Simulation summary

crystal  space group  system  functional  unit cell dimension a [Å]  unit-cell edge length b [Å]  c-axis length [Å]  mean distance between the dopant and its 3 nearest neighbours [Å]  relative change in mean atomic volume [%]
aluminum oxide  P21/c, No. 14  phosphorus substituting for oxygen (PO) (site 1 of 3), doped with 8.33% phosphorus  r²SCAN  3.084  13.03  5.360  2.432  9.305